First-principles data

The S_O–S_O pair in wurtzite zinc monoxide (charge +1, spin 1/2, about Cs symmetry, nucleus: Zn with 2 O at 1.89 Å and 2 S at 2.27 Å, 2.27 Å from the atom with the most spin) was studied in HSE06 hybrid DFT (remark: this charge is never the stable one; the isotropic part lacks core polarization), where its isotropic part of the zinc-67 hyperfine coupling equals -22.5 MHz and its Zn-67 anisotropic HFCC A_dip (A∥ = A_iso + 2A_dip) equals 3.58 MHz.
Within r²SCAN+rVV10, the reaction O-H* + WCl6 → O-WCl5* + HCl (first ligand exchange) on hydroxylated α-Al2O3(0001), with 15.3 bridging OH per nm² (1.37 nm² cell) (remark: not checked against measurements; other bonds change too) is found to have an energy of the separated products relative to the separated reactants of -0.78 eV, a reaction energy from isolated reactants to adsorbed products (before desorption) of -1.30 eV and a desorption energy of the gas-phase product of 0.52 eV.
AlH2I* → AlH2* + I* on Al/Cu-terminated θ-CuAl2(101) was studied in harmonic transition-state theory on rev-vdW-DF2 (remark: this method missed its lab check on barriers; the saddle has no imaginary mode on a rigid slab), where its decadic logarithm of the forward rate coefficient in s⁻¹ at 200 °C equals 12.7, its decadic logarithm of the forward rate coefficient in s⁻¹ at 300 °C equals 12.8, its decadic logarithm of the forward rate coefficient in s⁻¹ at 400 °C equals 12.9, its log₁₀(k_−1/s⁻¹), reverse step, per site with θ = 1 for each reacting adsorbate, T = 300 °C equals 10.9 and its log₁₀ of the surface reaction probability per collision from the gas phase at 300 °C equals 0.0.
O_i at the C-terminated core of the 90° Shockley partial in carborundum (SiC) (#216) (Burgers vector 1/6⟨112⟩, line along ⟨110⟩, glide plane (111), core structure: glide set, with the double-period reconstruction, one defect per 12.3 Å of line) was studied in r2SCAN meta-GGA (remark: this method missed its lab check in Si; the core shifts or is rebuilt, so it depends on the defects' spacing), where its defect–dislocation interaction energy at EF = Eg/2 above the VBM, attraction counted as positive, charge +2 at the core and 0 in bulk equals 4.48 eV.
An ordered monolayer of the thiol C12H26S (R-SH → RS* + ½ H2, R = dodecyl) on pristine tetragonal W2N (001), isostructural with β-Mo2N (coverage 3.64 molecules nm⁻², 2 per surface cell) was studied in rev-vdW-DF2 (remark: this kind of calculation missed its lab check; such tilts were far too large), where its mean tilt angle θ of the tails relative to the surface normal equals 52.5 °.
Within HSE06 on r²SCAN geometries, a Ga atom (bonded to 4 O; 3.91 Å from the defect) at an O vacancy (charge 0; the missing O was bonded to 2 In and 2 Zn; nearest metals In at 1.8 Å, In at 1.9 Å, Zn at 2.0 Å, Zn at 2.6 Å and Ga at 3.7 Å) in a-In–Ga–Zn–O with cation ratio In:Ga:Zn = 5:1:6 (remark: such values missed their lab check; a learned potential made the glass) is found to have a ⁷¹Ga quadrupolar coupling constant C_Q of -9.3 MHz.
Within ωB97M-V/SMD//B3LYP-D4, the first intermediate in HF-induced Si–N bond rupture in water for a SiF3–N(CH3)2 cluster representing SiCN (3 further explicit waters, etchant at 1 mol/L, associative path; at this point: adduct) is found to have a bond order (Wiberg) of the Si–N linkage to the departing fragment of 0.71, an IAO atomic charge at the Si centre of 1.99 e and an intrinsic atomic orbital (IAO) charge of the departing nitrogen of -0.70 e.
the reaction Ir(MeCp)(cod)* → Ir(cyclo[C(CH2)CHCHCHCH])(cod)* + H* on Ir(111) precovered with 5.6 NH per nm² (1.61 nm² cell, cod: 1,5-cyclooctadiene) was studied in harmonic transition-state theory on RPBE//rev-vdW-DF2 (remark: the layer has a lower arrangement that the search missed; the barrier may be too high, as the path starts above the reactants' lowest state; the search may have missed a lower arrangement of the layer; any barrier to entering the layer is left out; may be too fast, as any rise to the separated fragments isn't counted), where its common logarithm of the reaction probability per surface collision from the gas phase at 300 °C, layer blocking not included equals -20.2.
Within detailed balance with unit sticking on optB88-vdW//rev-vdW-DF2, Al(iPr-amd)(CH3)2 adsorbed on Co(0001) (iPr-amd: N,N'-diisopropylacetamidinate) (remark: the same calculation in rev-vdW-DF2 missed its lab check on binding energies; some starts fell apart, so it may be short-lived) is found to have a base-10 logarithm of the desorption rate constant in s⁻¹ at 200 °C of 5.2, a base-10 logarithm of the desorption rate constant in s⁻¹ at 300 °C of 7.5 and a base-10 logarithm of the desorption rate constant in s⁻¹ at 400 °C of 9.1.
Within r2SCAN meta-GGA, an O atom (bonded to 1 In, 1 Ga and 1 Zn; 3.24 Å from the defect) at interstitial H (charge -1; as a hydroxyl; nearest metals Zn at 2.6 Å, Zn at 2.7 Å, Zn at 2.9 Å, Ga at 3.0 Å and In at 3.2 Å) in a-In–Ga–Zn–O with cation ratio In:Ga:Zn = 1:3:6 (remark: such values missed their lab check; a learned potential made the glass; it may ionize in a larger cell; metals trap two of the electrons, and in HSE06 such forms are almost never as stable as charge +1) is found to have a ¹⁷O QCC (C_Q) of 5.14 MHz and an asymmetry ηQ of the quadrupole coupling tensor of 0.19.
La_Mo in molybdenum monocarbide (MoC) (#187) (element-rich limits at μi = μi(pure element) or where a vacancy formation energy reaches zero, other compounds neglected) was studied in RPBE on r²SCAN geometries (remark: not checked against measurements), where its defect formation energy of dissolved La, Mo-rich chemical potentials, bulk La reference equals 5.91 eV and its defect formation energy of dissolved La, C-rich chemical potentials, bulk La reference equals 5.55 eV.
a C dangling bond (backed by three C) near the interface of SiO2 on diamond(111) (0.9 Å into the diamond from interface 1) was studied in HISS (remark: one site in one model; the same calculation in HSE06 failed its lab check on Si and SiC), where its transition level above valence band of diamond (+1/0) equals 0.08 eV and its transition level above valence band of diamond (0/-1) equals 3.73 eV.
one Zr atom on free-standing monolayer 1H-MoSe2 with O in place of one Se of the upper face (at its deepest site) was studied in r²SCAN+rVV10 (remark: a lower state that displaces an atom of the sheet isn't counted), where its height above the mid-plane of the sheet equals 2.04 Å, its Bader charge on the Zr atom equals 1.71 e, its m_Hirshfeld(Zr) equals 0.00 μ_B, its total spin moment M_tot equals 0.0 μ_B, its d_min(Zr–O) equals 1.90 Å and its d_min(Zr–Se) equals 2.61 Å.
Within ωB97X-D3(BJ), the transition state of the gas-phase ligand exchange Nb(N(CH3)2)5 + Si2H6 → NbH(N(CH3)2)4 + CH3N(CH3)SiH2SiH3 (singlet reaction channel) is found to have an imaginary frequency ν‡ (absolute value) of 108 cm^-1, a length of the additional Nb-Si bond between the two reactants of 3.06 Å, a MBO(Nb–Si) for the additional bond between reactants 1 and 2 of 0.16 and a Hirshfeld charge of the first reactant fragment of 0.18 e.
Interstitial Nb next to a vacancy of Co in CoSi2 (Fm-3m) (in a hole beside the vacant site) was studied in r2SCAN meta-GGA (remark: not checked against measurements), where its formation energy relative to that of off-center Nb on Co's site equals -0.28 eV, its formation energy above that of the most favorable Nb site, at the Co-rich extreme where the formation energy of a native defect falls to zero equals 1.53 eV, its formation energy above that of the most favorable Nb site, at the Si-rich extreme where the formation energy of a native defect falls to zero equals 0.59 eV and its formation energy relative to the most stable Nb site, at the midpoint of the chemical potential range equals 1.06 eV.
Within HSE06 on r²SCAN geometries, a Ga atom (bonded to 5 O at 1.84 to 2.15 Å) in a-In–Ga–Zn–O with cation ratio In:Ga:Zn = 2:3:1 (pristine structure from quench run 5) (remark: such values missed their lab check; a learned potential made the glass) is found to have a ⁷¹Ga quadrupolar coupling constant C_Q of -22.8 MHz.
CoAl (Pm-3m) (under a constant hydrostatic pressure of 4 GPa, in tension along [111], other stresses relaxed, stress and strain counted from the hydrostatic state) was studied in r2SCAN meta-GGA (remark: run without spin, though a magnetic state lies lower at the highest stress), where its transverse strain perpendicular to the loading direction and to [1-10] at 30% tensile strain equals -5.5 % and its transverse strain perpendicular to the loading direction and to [1-10] at 32.5% tensile strain equals -6.0 %.
the surface reaction Mo(CH2CHCHCH2)3_ads → Mo(CH2CHCHCH2)2(CH2CHCHCH)_ads + H_ads on Mo(110) with 1.7 × 10¹⁴ cm⁻² of preadsorbed CH2CHCHCH2 (simulation cell of 1.75 nm² in the surface plane) was studied in harmonic transition-state theory on optB88-vdW//rev-vdW-DF2 (remark: the same calculation in rev-vdW-DF2 missed its lab check on clean surfaces' barriers; may be too fast, as any rise to the separated fragments isn't counted), where its decadic logarithm of the forward rate coefficient in s⁻¹ at 200 °C equals 12.0, its decadic logarithm of the forward rate coefficient in s⁻¹ at 300 °C equals 12.3 and its decadic logarithm of the forward rate coefficient in s⁻¹ at 400 °C equals 12.4.
Within r2SCAN meta-GGA, interstitial Al at the perfect screw dislocation in Si (Fd-3m) (Burgers vector 1/2⟨110⟩, line along ⟨110⟩, core structure: glide set, reconstructed with a double period, one defect per 15.4 Å of line) (remark: this method missed its lab check) is found to have a defect–dislocation binding energy at EF = EV + 0.21 eV, positive for attraction of 1.16 eV and a defect–dislocation binding energy at EF = EV + 0.57 eV, positive for attraction of 1.68 eV.
Within PBEsol ΔSCF on r²SCAN+rVV10 geometries, a C atom (bonded to 3 H and Cl) of intact adsorbed CH3Cl on bare Cu(111) slab (coverage = 1.14/nm2) is found to have a BE(C 1s) relative to the Fermi edge with single-line experimental calibration of 285.66 eV.
Interstitial H in GaAlSb2 (P-4m2) (an ordered alloy) was studied in DD-RSH-CAM, where its shortest H–Sb bond length, q = +1 equals 1.74 Å and its shortest H–Al bond length, q = -1 equals 1.82 Å.
WOF4* → WF4* + O* on W-precovered, Si-terminated tetragonal WSi2(112) (18.5 W/nm²) (simulation cell of 1.24 nm² in the surface plane) was studied in optB88-vdW//rev-vdW-DF2 (remark: the same calculation in rev-vdW-DF2 missed its lab check on clean surfaces' barriers; an adsorbed state may be short-lived; it may split as it lands; the barrier may be too high, as the path starts above the reactants' lowest state; the surface itself rearranges; the layer is metastable; further bonds break past the saddle), where its activation energy from the adsorbed reactant equals 0.87 eV.
An O atom (of a hydroxyl; neighbours Ga at 1.90 Å (which has 4 O), Ga at 2.06 Å (5 O); H at 0.977 Å; 0.98 Å from the defect) at interstitial H (charge +1; as a hydroxyl; nearest metals Ga at 2.4 Å, Ga at 2.6 Å, Ga at 2.9 Å, Ga at 2.9 Å and In at 3.1 Å) in amorphous indium gallium oxide with an atomic In:Ga ratio of 1:5 was studied in r²SCAN with a full core hole (remark: such values missed their lab check; a learned potential made the glass; includes a lasting rearrangement of the glass), where its defect-induced shift of the same atom's O K-edge onset equals 2.16 eV and its centre-of-gravity shift of the O K-edge absorption spectrum with respect to the same atom in the defect-free cell equals 1.23 eV.
Nb on Zr's site next to interstitial H in monoclinic ZrO2 (P21/c) (charge +1, spin 1/2, about C1 symmetry, nucleus: Zr with 7 O at 2.05 to 2.26 Å, 3.54 Å from the atom with the most spin) was studied in HSE06 hybrid DFT, where its Voronoi atomic spin population ρ equals 0.003 electrons, its atomic s spin population ρs (PAW sphere) equals 0.001 electrons and its d contribution to the site's PAW-sphere spin magnetisation equals 0.002 electrons.
substitutionally doped 2H-WSe2 (P63/mmc, Ti on W, site fraction 12.5%, N_Ti = 2.0×10²¹ cm⁻³) (layered crystal in bulk form, neutral dopant superlattice, r2SCAN+rVV10 cell parameters of the undoped host, SOC excluded) was studied in HSE06 on r²SCAN+rVV10 geometries (remark: not checked against measurements), where its energy of the electron valley a fraction 0.25 from K toward H, referenced to the CBM, undoped host equals 0.259 eV, its doping-induced change in the separation from the CB minimum of the conduction valley at 0.25 of the way from K to H equals 0.000 eV and its depth of the valence valley at K below the valence band edge in the undoped host equals 0.192 eV.
Ni at the coincidence-site-lattice (CSL) interface of Cu(111) and trigonal Ta2N(0001) with Ta termination (1 solute per 0.72 nm², 13:9 surface unit cell match, twist angle 13.9°, Ta2N strain -1.2% and -1.2%) was studied in r2SCAN meta-GGA (remark: not checked against measurements; an idealized interface, with no sites tried inside the Ta2N; the conductor would break within itself first), where its solute free-surface segregation energy, Ta2N fracture surface vs bulk Cu substitutional site (negative if favourable) equals -0.12 eV.
A Hf atom (bonded to 7 O at 2.04 to 2.24 Å; 4.8 Å into the amorphous HfO2 from the electrode's outer plane) in a stack of TiN(111)/a-HfO2/TiN(111) (+5.2 O/nm²) was studied in r2SCAN meta-GGA (remark: one small model of the interface; the stack has a lower, rebuilt form), where its topological (Bader) charge of Hf in the ground state equals 2.72 e.
Within rev-vdW-DF2, Ag substituting for one Ru atom at a depth of 2.1 Å in Al/Ru-terminated RuAl(110) (remark: this method missed its lab check on pure metals) is found to have a formation energy of substitutional Ag on the Ru site (referenced to the elemental solids) of 0.48 eV and an energy of the impurity at this site relative to the same kind of site 4.2 Å deep (negative means more stable here) of -0.14 eV.
Within HSE06 hybrid DFT, the Si_Ge–v_Ge pair in rutile germanium(IV) oxide (#136) (charge -3, spin 1/2, about C1 symmetry, nucleus: Si with 6 O at 1.76 to 1.81 Å, part of the defect, 1.8 Å from the atom with the most spin) (remark: the isotropic part lacks core polarization) is found to have a ²⁹Si isotropic hf coupling (Axx + Ayy + Azz)/3 of 24.5 MHz and an A_dip(²⁹Si) (A∥ = A_iso + 2A_dip) of -0.79 MHz.
A vanadium substitutional on In in In3AlAs4 (#215) (ordered structure, atoms exchanged with the bulk elements) was studied in r²SCAN+rVV10 with HSE06 band edges (remark: not checked against measurements), where its defect formation energy at mid-gap equals 0.61 eV and its lowest-formation-energy charge state at midgap equals 0.00 e.
Within r²SCAN with half a core hole, an O atom (neighbours Ga at 1.83 Å (which has 4 O), Ga at 2.01 Å (5 O), Ga at 2.10 Å (5 O); 2.22 Å from the defect) at an O vacancy (charge +2; the missing O was bonded to 3 Ga; nearest metals Ga at 1.8 Å, Ga at 2.5 Å, Ga at 2.5 Å, Ga at 2.5 Å and Ga at 3.1 Å) in Ga2O3 with an amorphous structure (1 eV smearing, energy calibration from the experimental ZnO peak position) (remark: not checked against measurements; a learned potential made the glass; includes a lasting rearrangement of the glass) is found to have a σ_peak (O K-edge absorption, 1st of 4 peaks) of 1.08 Mb, an O K-edge XAS intensity at the top of peak 2 of 4 (as a cross section) of 1.24 Mb, an O K-edge NEXAFS cross section at the 3rd of 4 maxima of 1.07 Mb and a σ_peak (O K-edge, peak 4 of 4) of 0.51 Mb.
the C_Ga centre near the interface of Al2O3-capped GaN(0001) (3.3 Å inside GaN from interface 1, Al2O3/GaN on the (0001) Ga face) was studied in HISS (remark: one site in one model; a metastable level in HSE06; the same calculation in HSE06 missed its lab check), where its Et − Ev (+2/+1), GaN equals 0.93 eV, its Et − Ev (+1/0), GaN equals 3.39 eV and its Et − Ev (0/-1), GaN equals 3.65 eV.